Task: estimate the rev-vdW-DF2 result for SrAt₂ (space group P3̄m1, No. 164).
Answer: formation energy -1.69 eV per atom